First-principles data

Crystal & Space group & System & Method & Remark & Result \\
\hline
PtS & P42/mmc & +1.5% biaxial strain in the (001) plane & WC & without LO-TO splitting & top optical phonon 469 cm-1 \\
CO2 & Pa-3, No. 205 & - & SevenNet-0 (machine-learned potential) & doubtful: it includes the strain energy of another functional's geometry & energy of formation -1.33 eV/atom \\
Ba2PdCu3Ga4 & P-4m2 & - & PBEsol & - & lowest optical phonon at the zone centre (negative if imaginary) 33.41 cm⁻¹ \\
Ca3NP2Y & Immm, No. 71 & -0.75% uniaxial strain along [001] & PBEsol & - & hole mass (harmonic mean over directions) 0.251 m_e; energy relative to the unstrained cell 0.568 meV/atom; uniaxial stress, positive in tension -1.048 GPa \\
CsNa2SbSe4 & I-42m, No. 121 & - & PET-OMat-S (machine-learned potential) & - & shear modulus (Hill average) 5.77 GPa; Young's modulus (Hill average) 15.43 GPa; elastic constant C11 32.44 GPa; elastic constant C12 15.60 GPa; elastic constant C13 9.97 GPa; elastic constant C33 16.75 GPa \\
RhTa5 & C2/m, No. 12 & - & optPBE-vdW & - & density of states within about 0.2 eV of the Fermi level 0.593 states/eV per atom \\
Sb2V3 & R-3m, No. 166 & - & r2SCAN & - & energy of formation -0.21 eV/atom \\
Au2CCoMg & P4/mmm, No. 123 & - & r2SCAN & - & energy of formation 0.32 eV/atom \\
AuCuZn2 & Pmmn, No. 59 & - & HSE06 & - & density of states within about 0.2 eV of the Fermi level 0.205 states/eV per atom \\
MgN2Zr & P3m1, No. 156 & - & r2SCAN & - & energy of formation -1.52 eV/atom \\
CaMnSb2 & P4/nmm, No. 129 & - & WC & - & largest spin moment on one atom 3.591 μB \\
CClN & I4mm & - & RS-DDH & - & calculated band gap 9.67 eV \\
PbGeAs2 & I-42d & on the lattice of CdGeAs2 & HSE06 & - & calculated band gap 0.00 eV \\
PtS3Se3Sn2 & P3m1, No. 156 & +1% uniaxial strain along [1-100] & HSE06+D3 & - & calculated smallest direct gap 1.949 eV; energy relative to the unstrained cell 0.887 meV/atom; uniaxial stress, positive in tension 1.253 GPa \\
BaO9Sr2Ti3 & P4/mmm, No. 123 & +0.5% biaxial strain in the (100) plane & HSE06 & - & calculated smallest direct gap 3.425 eV \\
N4Ti5 & I4/m, No. 87 & - & PBEsol & - & energy of formation -1.79 eV/atom \\